Calculated properties

## the reaction CH2NC(CH3)NC* → CHNC(CH3)NC* + H* on Rh(111)
optB88-vdW//rev-vdW-DF2 results
remark: the same calculation in rev-vdW-DF2 missed its lab check
activation barrier from the adsorbed reactant: 0.47 eV

## uncovered (110) surface of TiO2 in the rutile structure, reaction Ti* + 4 Hhfac(g) → Ti vacancy holding 4 H + Ti(hfac)4(g) at a top Ti atom (originally bonded to 5 O), 1.15 nm² cell
ωB97M-V//r2SCAN+rVV10 results
remark: r2SCAN+rVV10 missed its lab check on which materials etch; sensitive to the slab's thickness
overall reaction energy per atom removed: -1.77 eV

## HCHO on Si(100)-(2×1) bearing an OH–H pair on every dimer in the same-side (non-alternating) arrangement along the row, coverage 0.85 per nm², intact
RPBE-D3//r2SCAN+rVV10 results
remark: not checked against measurements; at best metastable, as a reacted form is lower in r2SCAN+rVV10
adsorption energy (negative if bound): -0.44 eV

## a free-standing (-111) film of 8 cation layers cut from monoclinic (P21/c) HfO2, in-plane lattice relaxed, with areas as cut, bare
r2SCAN+rVV10 results
remark: not checked against measurements
lower principal in-plane strain from the bulk's lattice (positive if tensile): -0.91 %
higher principal in-plane strain from the bulk's lattice (positive if tensile): -0.23 %
energy gained by relaxing the in-plane lattice: 3.5 meV per cation